Computed values

Within r²SCAN, Zr3Co6Al2In in Immm is found to have an In–neighbour distance averaged over the 8 closest atoms of 2.711 Å.